Simulation summary

At the HSE06-D3(BJ)//r²SCAN+rVV10 level, the etch step (*C)2(*CH)CH + Cl(g) → (*C)2(*CH)C• + HCl(g) (Cl• taking H) on diamond(100)-(2×1), with one H on each dimer atom (1.01 nm² cell) (remark: not checked against measurements; without the halogen atom's spin-orbit coupling) shows a ΔEr from isolated reactants to desorbed products of 0.09 eV.